DFT results

When CuAl2-type NiZr2 is calculated with PBE, the mean density of states in a window of roughly ±0.4 eV centred on EF is 1.174 states/eV per atom.
When β-Si3N4 (0001) in P6_3/m (d_slab = 4.4 Å) is calculated with PBEsol, the electron affinity is 4.60 eV. In the lab, Si3N4 (amorphous) shows an electron affinity of 2 eV.
We ran PET-OMAD-S (machine-learned potential) on Ga2CS (11-20) in R3m (d_slab = 5.3 Å) and found that its surface energy per unit area is 1.15 J m-2.
When PbSnSSe (11-20) in P3m1 (d_slab = 6.1 Å) is calculated with PBEsol, the average nearest-neighbor distance is 2.619 angstrom, the film thickness measured between the outermost atomic centers is 3.918 angstrom and the shortest interatomic distance is 2.531 angstrom.